Computed values

When BaCuPbO4 (I4mm) (+0.75% biaxial strain in the (100) plane) is calculated with PBEsol (remark: doubtful), the strain perpendicular to the (100) plane is -0.510 %.